Computed values

Q: What does r²SCAN give for TiTaCo4Al2 in R-3m, No. 166?
A: The calculated Eg is 0.0 eV.

Q: What does r²SCAN give for RuSF3 in Cc, No. 9?
A: The net magnetization is 0.0 μ_B/atom.

Task: estimate the r2SCAN+U+rVV10 result for NaMnVBr6 in C2, No. 5.
Answer: mean atomic volume 28 A^3/atom

Task: estimate the r2SCAN+U+rVV10 result for FeRuCl6 in P312, No. 149.
Answer: mean atomic volume 23 A^3/atom

Task: estimate the r2SCAN+U+V (U and V by linear response) result for Ba5Mn2Te2F10 in R-3m, No. 166 (element: Mn).
Answer: largest atomic magnetic moment from r²SCAN+U+V 4.57 μ_B

Task: estimate the r2SCAN+rVV10 result for BaCuVSe4 in Ama2.
Answer: crystallographic density Dx 4.95 g/cm³, E_compound − E_competing phases 58 meV per atom and cohesive energy 4.26 eV atom⁻¹

Task: estimate the PBE result for Rb2KNaO2 in Ibam.
Answer: mean atomic volume 22 A^3/atom

Q: What does a learned potential, Reuss's bound at 300 K, on a structure that the potential relaxed and DFT didn't give for orthorhombic Fe2Mo3O12?
A: The Reuss bulk modulus at 300 K from a machine-learning interatomic potential is 33 GPa.

Q: What does r²SCAN give for TiRuOsGe in F-43m?
A: The mean atomic volume is 14 A^3/atom.

Q: What does HSE06 give for NaScPBr7 in P-1, No. 2?
A: The calculated Eg is 3.9 eV.

Task: estimate the r2SCAN+U result for KNiFeF6 in R-3m.
Answer: calculated Eg 2.7 eV

Task: estimate the r²SCAN result for ordered ZnSe0.8S0.2 in R3m, No. 160.
Answer: net magnetization 0.0 μ_B/atom